Computed values

With HSE06 ΔSCF on r2SCAN geometries, we obtain for the silicon-oxygen pair (Si_Ga–O_i) in IGZO (InGaZnO4) in P2/m (Ga and Zn ordered in rows, charge +1, on the O site with 1 Ga at 1.94 Å and 3 In at 2.21 to 2.23 Å, atom: Zn with 5 O at 1.94 to 2.41 Å, 3.1 Å from the defect) (remark: such values missed their lab check, which had only other elements) a Zn 2p core-electron binding energy shift (ΔCEBE) relative to the pristine lattice of 0.52 eV.